Computed values

- CoPd₂Se₄ [C2/m]: PET-OMat-S (machine-learned potential) volume per atom 18.3 Å^3/atom
- Co₃Cr [I4/mmm], (100) surface, film thickness 3.5 Å: PBEsol net magnetization 2.07 μ_B/atom
- Sc2ZrGa2 [P4/mbm]: PET-OMAD-S (machine-learned potential) minimum optical phonon frequency ω_min at the Γ point (imaginary modes negative) 85.85 cm-1
- Y6GaSb2 [P31m], neutral Sb vacancy, 27-atom cell, from the pure elements: TM (remark: doubtful: it includes the strain energy of another functional's geometry) defect formation enthalpy ΔHf 4.05 eV